First-principles data

The vacancy-C pair (V_N–C_Si) in beta-Si3N4 (charge +3, on the N site with 3 Si at 1.73 Å, atom: Si with 3 N at 1.65 to 1.66 Å, 2.4 Å from the defect) was studied in PBEsol ΔSCF on r2SCAN geometries (remark: such values missed their lab check; the frozen core may make Si's shifts 10 to 20% too large), where its Si 2p XPS chemical shift relative to the defect-free host equals 1.98 eV.

Within r2SCAN with semicore states, an O atom (bonded to 1 In and 3 Ga at 1.95 to 2.15 Å) in amorphous indium-gallium oxide (1:2 In:Ga) (quenched structure 1, no defects) (remark: such values missed their lab check; a learned potential made the glass) is found to have a ¹⁷O quadrupolar coupling constant C_Q of -1.60 MHz.

Slip by 1/6[11-2] on (111) in Pt in Fm-3m (under 2% compressive biaxial strain in the plane) was studied in DFT (r2SCAN) (remark: not checked against measurements), where its maximum restoring stress, relaxation along the plane normal only equals 2.62 GPa and its γ-surface energy at the full slip vector, atoms relaxed only perpendicular to the slip plane equals 242 mJ/m².

Nb substituting for Ga at the 180° domain wall on (21-30) in wurtzite GaN (IDB* structure, kink-kink separation 2.5 cells, kink-mediated wall motion using the existing kinks, defect charge state q = +2, areal density 1/(87 Å²) on the wall) was studied in LDA on r2SCAN+rVV10 geometries (remark: not checked against measurements; uncorrected for its images' field, which can attract the wall), where its defect–wall interaction energy, with attraction counted as positive equals 0.204 eV and its absolute domain-to-domain energy difference of the defect equals 0.000 eV.